## AuGa2 [Fm-3m]
r2SCAN meta-GGA results
plasma energy: 7.7 eV
root mean square Fermi speed: 1.22 ×10⁶ m/s
states of both spins at Fermi level: 0.29 per eV per atom
electron phonon coupling lambda: 0.57
transport electron phonon coupling: 0.53
phonon energy below which half of the transport coupling lies: 9.6 meV
measured: electron–phonon coupling constant = 0.442 (fluorite, single crystal, by McMillan's formula, from measured Tc, assuming mu* = 0.1)

## alpha-cerium metal [Fm3̄m, no. 225]
r2SCAN meta-GGA results
plasma energy: 4.6 eV
root mean square Fermi speed: 0.37 ×10⁶ m/s
states of both spins at Fermi level: 1.53 per eV per atom
electron phonon coupling lambda: 0.25
transport electron phonon coupling: 0.33
phonon energy below which half of the transport coupling lies: 10 meV